Calculated properties

| Crystal | Symmetry | System | Method | Remark | Result |
|---|---|---|---|---|---|
| missing O atom near the interface of SiO2 with 4H-SiC(11-20) | - | 3.2 Å into the amorphous SiO2 from interface 1, total charge 0, reaction: Si-Si + H2 → Si-H + H-Si | r²SCAN + harmonic transition-state theory | one path at one site in one model; may include a change elsewhere in the stack; only H's modes are counted; no tunnelling; not checked against measurements | deuterium kinetic isotope effect (k_H/k_D) on the forward rate constant at 125 °C 1.7; deuterium kinetic isotope effect (k_H/k_D) on the forward rate constant at 400 °C 1.8; k_r,H/k_r,D at 125 °C 2.5; k_r,H/k_r,D at 400 °C 1.9 |
| [TiF2(OH)3(H2O)]⁻ + e⁻ ⇌ [TiF2(OH)3(H2O)]²⁻ (aq) | - | - | PBE0-D3(BJ)/SMD//B3LYP-D4 with 12 explicit outer waters | the method's mean absolute error on like measurements is 0.19 V | standard-state reduction potential referenced to SHE -0.90 V |
| SiO2 on polar-face GaN | - | O atom (bonded to 4 Ga at 1.97 to 2.19 Å; 0.2 Å from the defect's centre; 1.4 Å into the GaN from the interface at the Ga face (0001) of GaN) at an N vacancy (charge 0; spin moment 1 μB; 1.3 Å into the GaN from the interface at the Ga face (0001) of GaN) in a stack | r²SCAN ΔSCF on HSE06 geometries | atoms' shifts narrowly missed their lab check; one small model of the interface; the mean of any spin-split line; atoms move off their sites; includes this model's interface dipole | O 1s BE shift (reference: mean peak position inside the amorphous SiO2, defect absent) -0.24 eV |
| clean InN (10-10) | - | reaction PH3(g) → PH2* + H* (dissociative adsorption; PH2 goes to the N atom and H to the In atom) at two bonded surface atoms (bare In and bare N), periodic surface cell, 1.61 nm² | r²SCAN+rVV10 | - | ZPE correction to the activation barrier, relative to the adsorbed state -0.09 eV; ZPE correction to the apparent activation barrier, measured from the separated reactants 0.02 eV; ΔZPE_ads before reaction 0.12 eV; ΔZPE of reaction (separated reactants → product) 0.05 eV |
| Au on Si's site with added H near the interface of Si4O5N2 on Si(001) | - | 3.4 Å into the Si from interface 1 | HSE06 | one site in one model | net spin moment of the cell at charge -1 1 μB; largest atomic Hirshfeld spin population, on Au, charge state -1 0.23 μB |
| diamond cubic Si | - | (In_Si–Ni_i) defect complex, charge 0, spin 1/2, about Cs symmetry, nucleus: Si with 3 Si at 2.33 to 2.35 Å, 1 Ni at 2.35 Å and 1 In at 2.68 Å, 2.35 Å from the atom with the most spin, mean of 2 alike | HSE06 | the isotropic part lacks core polarization | ²⁹Si HFC A_xx (principal value of smallest magnitude) 4.61 MHz; ²⁹Si principal hyperfine coupling constant (intermediate in magnitude) 7.43 MHz; ²⁹Si principal hyperfine coupling constant of largest magnitude -29.3 MHz |
| h-BN | P63/mmc | B on N's site next to Be on B's site, at the measured lattice, charge +3, atom: N with 4 B at 1.54 to 1.58 Å, 1.5 Å from the defect | PBEsol ΔSCF on r²SCAN geometries | such values missed their lab check | N 1s XPS chemical shift relative to the defect-free host 4.30 eV |
| Si0.5Ge0.5(100)-(2×1), with one F on each dimer atom | - | etch step (*Ge)GeF3 + *Ge-F → *Ge + *Ge + GeF4(g) (GeF4 leaving, with a neighbour's F; once the site has reacted with 2 F2), 1.22 nm^2 surface supercell | HSE06-D3(BJ)//r²SCAN+rVV10 | r2SCAN+rVV10 missed its lab check on desorption; one random arrangement of the alloy | energy of reaction with the products at infinite separation 1.48 eV; ΔE_des of the gaseous product 0.45 eV |
| Si–F cleavage reaction of Si(OH)3-F with OH⁻ in water | - | no added explicit water, 1 mol L⁻¹ etchant, associative reaction path | ωB97M-V/SMD//B3LYP-D4 | this method missed its lab check; with so few waters the separated reactants lie too high, so the etchant seems too reactive | reactant complex (RC) electronic energy relative to infinitely separated reactants -101.1 kJ/mol; ΔE_elec of TS1 (Si–O formation, H transfer) vs. separated reactants -49.4 kJ/mol; electronic energy of INT (adduct) relative to infinitely separated reactants -123.8 kJ/mol; second-step (Si–F bond scission) transition-state electronic energy relative to the reactants at infinite separation -95.5 kJ/mol; electronic energy of the exit-channel complex relative to the separated-reactant asymptote -97.0 kJ/mol |
| low-cristobalite SiO2(101) (single-silanol coverage: 4.9 nm⁻²) | - | band of the O-H stretch of weakly hydrogen-bonded OH bonded to Hf and Si (one mode per cell) at the reacting site after the step O-HfBr3* + H2S → O-HfBr2(SH)* + HBr (earlier: HfBr4 binds at O-H and loses Br as HBr), supercell cross-section 1.6 nm² | rev-vdW-DF2 | not checked against measurements; the product may have lower forms | surface-normal component of the infrared intensity per cell 0.0 km/mol |
| Ti-O bond-breaking reaction in aqueous etching of Ti silicate by the F⁻ ion (cluster model TiF3-OSi(OH)3) | - | with 3 extra explicit water molecules and 1 M etchant, route where the new group first attaches to the metal | ωB97M-V/C-PCM//B3LYP-D4 | this method missed its lab check; the metal has fewer neighbors than in many solids, so may react far more easily than its film; the metal may hold too few waters; ωB97M-V's barriers on metals are below measured ones; forms with a further bridge, which can be much lower, were left out | overall free-energy barrier ΔG‡ (25 °C, largest climb from the reactants or any earlier minimum) 43.5 kJ/mol; decadic logarithm of the Eyring–Polanyi rate per bond in s⁻¹ at 25 °C with etchant at 1 mol dm⁻³ 5.2 |
| amorphous Ga-Zn oxide (Ga:Zn = 1:1) | - | O atom (neighbours Ga at 1.83 Å (which has 4 O), Ga at 1.85 Å (4 O), Zn at 2.01 Å (3 O); 3.2 Å from the defect) at an O vacancy holding one H (charge +1; as H on metal; the missing O was bonded to 2 Ga and 1 Zn; nearest metals Ga at 1.6 Å, Ga at 2.0 Å, Zn at 2.5 Å, Zn at 3.1 Å and Zn at 3.3 Å) | HSE06 on r²SCAN geometries | such values missed their lab check; a learned potential made the glass | ¹⁷O NMR quadrupolar coupling parameter C_Q 6.09 MHz; quadrupolar asymmetry parameter η_Q 0.56 |
| hexagonal GaN | - | (P_N–Be_i) defect complex, charge +1, spin 1/2, about Cs symmetry, nucleus: Ga with 4 N at 1.94 to 2.09 Å and 1 Be at 2.40 Å, 2.4 Å from the atom with the most spin, mean of 2 alike | DD-PBE0 on HSE06 geometries | this charge is never the stable one; the isotropic part lacks core polarization | A_iso(⁶⁹Ga) 22.9 MHz; axial hyperfine coupling constant b of ⁶⁹Ga (with A∥ = a + 2b) 16.5 MHz |
| TS1 of aqueous Si-Ge oxidation by HO2⁻ in the SiGe cluster model SiH2(GeH3)-GeH3 | - | 4 further explicit waters, etchant at 1 mol/L, multistep oxidation; at this point: Si-O forms | ωB97M-V/SMD//B3LYP-D4 | - | Si-Ge Wiberg bond order (bond to the leaving group) 0.98; charge of the central Si in Knizia's intrinsic atomic orbital scheme 0.36 e; leaving-germanium IAO charge 0.22 e; Si-O WBO (bond being formed) 0.16 |
| La2Si2O7 glass | - | reaction La-O + CH3OH → La-OCH3 + H-O of one molecule with one La-O bond, a single bond of length 2.36 Å selected for low TS energy, target La bound to 6 O, departing O bound to 1 Si plus 2 La at 101° and 165° from the bond | r²SCAN on r²SCAN+rVV10 geometries | barely checked against measurements; a learned potential made the glass; other bonds change too; probably about 0.2 eV too low, to judge by coupled cluster on molecules; the search is unsure in glasses with a metal | TS energy (relative to the isolated molecule and bare glass) -0.11 eV; barrier height from the molecule's lowest-energy configuration adjacent to the bond 0.43 eV |
| interstitially incorporated Ti in amorphous Si4O5N2 | - | q = +2, average of the lowest-energy sites of the cells | r2SCAN | a learned potential made the glass; charge or spin leaves the guest in some cells | net atomic charge of Ti from Bader analysis 1.70 e; net magnetic moment (spin) 2 μB |
| near-interface Ge vacancy in SiO2/Ge(001) | - | 7.7 Å into the Ge from interface 1, Ge coordination 4 | HISS | one site in one model; not converged with the cell's size; the same calculation in HSE06 missed its lab check | E_t − E_v (0/-1), Ge 0.12 eV; E_t − E_v (-1/-2), Ge 0.43 eV; E_t − E_v (-2/-3), Ge 0.80 eV |
| bare amorphous Al2O3 | - | C atom (in C4H12NSi; bonded to 3 H and Si; one of 2 alike) of reacted SiMe3(NMe2) (split into C4H12NSi (on Al and O) and CH3 (on Al)), coverage 0.90 per nm² | r²SCAN+rVV10 | one small patch, and a learned potential made the glass; other products may be lower | internuclear distance of the carbon-hydrogen bond 1.09 Å; internuclear distance of the carbon-silicon bond 1.85 Å; vertical distance above the highest heavy atom of the adsorbate-free surface 1.5 Å |
| bare Al(111) | - | reaction CoCp2 → Co(C5H5)* + C5H5* (dissociative adsorption), 1.10 nm² cell | rev-vdW-DF2//r²SCAN+rVV10 | r2SCAN+rVV10 missed its lab check on barriers; a higher saddle may lie on the way; the saddle covers only a later part of the step | activation energy from the adsorbed state 0.90 eV; E_TS relative to separated reactants 0.08 eV |
| β-Si3N4(0001) with respective NH2 and NH surface densities of 6.0 and 6.0 nm⁻² | - | reaction N-SiMe(NMe2)2* + NH3 → N-SiMe(NH2)(NMe2)* + HNMe2 (co-reactant's ligand exchange; following N-H* + SiMe(NMe2)3 → N-SiMe(NMe2)2* + HNMe2; the grafted Si is bonded to one NH of the surface), slab area 1.50 nm² per cell | RPBE//r²SCAN+rVV10 | r2SCAN+rVV10 missed its lab check on barriers | activation energy from the adsorbed state 1.74 eV; TS energy relative to isolated reactants 1.72 eV; reverse activation barrier E_a,r with respect to the adsorbed products 2.06 eV |
| GeSe2 glass | - | reaction Se-Se + HBr → Se-Br + H-Se of one molecule with one Se-Se bond, at one 2.41 Å bond picked for a low transition state, with the attacked Se bonded to 1 Ge and 1 Se, and the leaving Se to 1 Ge and 1 Se at an angle of 86° to the bond | PBE0-D3(BJ) on r²SCAN+rVV10 geometries | the same calculation in r2SCAN+rVV10 missed its lab check on reaction energies; a learned potential made the glass | reaction energy ΔE referenced to the isolated molecule and the bare glass, negative if favorable 0.47 eV |
| H2* + Cl* → HCl* + H* on Ni2Al3 (10-11), Al-terminated surface | - | - | rev-vdW-DF2 | this method missed its lab check; the top lies below the separated reactants or products | reaction barrier referenced to the separately adsorbed reactants 1.38 eV |
| transition state in the aqueous oxidation of the Si-Si bond of SiH(OSiH3)(SiH3)-SiH3 (a cluster model of silicon's native oxide) by ClO⁻ | - | 3 further explicit waters, etchant at 1 mol/L, one-step oxidation; at this point: 2 Si-O bonds form, Si-Si breaks and O-Cl breaks | ωB97M-V/SMD//B3LYP-D4 | - | Wiberg bond index (WBI) for the Si-Si bond to the departing group 0.93; charge of the central Si in Knizia's intrinsic atomic orbital scheme 0.76 e; leaving-silicon IAO charge 0.33 e; Si-O WBO (bond being formed) 0.17 |
| gaseous Ir(OOH)Cl2 | - | - | ωB97M-V//ωB97X-D3(BJ) | a ground state's spin is unsure; strong spin-orbit coupling is left out | S–T gap (E_singlet − E_triplet) 1.3 kJ/mol |
| hydroxylated m-HfO2(-111) surface with 2.3 nm⁻² terminal and 2.3 nm⁻² bridging OH | - | reaction OH* + EtOH → OEt* + H2O (surface group's replacement), slab area 1.31 nm² per cell | HSE06-D3(BJ)//r²SCAN+rVV10 | the saddle covers only part of the step | computed thin-slab band gap including surface states at the transition state 5.46 eV |
| interstitially incorporated Ga in amorphous HfO2 | - | net charge +3, Fermi energy at midgap, cell average over ground-state sites | r²SCAN+rVV10 on r²SCAN geometries | not checked against measurements; a learned potential made the glass | heat of solution relative to bulk Ga -0.56 eV; insertion energy relative to an isolated Ga atom -3.59 eV |
| V_S–N pair near the amorphous SiO2/1L MoS2 heterointerface | - | defect depth 1.5 Å from interface 1, host monolayer MoS2 | HSE06+D3(BJ) | one site in one model; this method missed its lab check | E(+1/0) − E_v, 1L-MoS2 0.09 eV; E(0/-1) − E_v, 1L-MoS2 0.81 eV |
| Zn2SnO4 (P4122):Hf_Sn 25%, 3.1×10²¹ cm⁻³ | - | neutral dopants in a periodic supercell, undoped r2SCAN lattice parameters, without SOC | HSE06 on r²SCAN geometries | this method missed its lab check | computed shift in bandgap energy from the undoped to the doped crystal (host-like band edges) 0.298 eV |
| WSi2 | I4/mmm | free-standing 2 nm diameter [110] nanowire, 106 atoms per repeat, as W36Si70, 300 K, current along the wire | PBEsol on rescaled r²SCAN geometries | not checked against measurements | ballistic conductance at E − E_F = -0.2 eV 8.21 G₀; ballistic conductance at E − E_F = -0.1 eV 8.11 G₀; ballistic conductance at E − E_F = +0.1 eV 12.0 G₀; ballistic conductance at E − E_F = +0.2 eV 11.7 G₀ |
| reaction AlH3(N(CH3)3)* → AlH3* + N(CH3)3* on Al/Sc-terminated Al3Sc(111) precovered with 6.9 Cl per nm² | - | cell cross-section 1.16 nm^2 | harmonic transition-state theory on rev-vdW-DF2 | this method missed its lab check on clean surfaces' barriers; only an estimate, as no saddle converged; may be too fast, as any rise to the separated fragments isn't counted | log10(s_r) at 300 °C, with s_r the reactive sticking coefficient without blocking by the layer -0.1 |
| the gas-phase dissociative electron attachment e⁻ + Cu(nacnac)(CNMe) → Cu(CNMe)⁻ (as loosely held pieces) + nacnac | - | CNMe: methyl isocyanide, nacnac: N,N'-dimethyl-2,4-pentanediiminato | B2GP-PLYP-D3(BJ)//ωB97X-D3(BJ) | not checked against measurements; spin-contaminated | minimum energy thermochemically required for the reaction at 0 K 3.93 eV |
| cubic ZnS (F-43m) with a 1.56% Ga fraction on the Zn sublattice (4.0×10²⁰ cm⁻³) | - | neutral dopants in a periodic supercell, undoped r2SCAN lattice parameters, without SOC | LAK on r²SCAN geometries | not checked against measurements | computed mean energy of the majority-spin in-gap impurity band above the valence band maximum 2.70 eV; computed energy of the in-gap impurity band bottom in the majority-spin channel with respect to the valence band edge 2.55 eV; computed E_top − E_VBM of the majority-spin in-gap impurity band 2.74 eV; occupancy of the majority-spin in-gap impurity band 100 %; proportion of the impurity-induced majority-spin gap states residing on gallium 40 %; degree of localisation of the majority-spin in-gap impurity band on the atoms neighbouring Ga 46 % |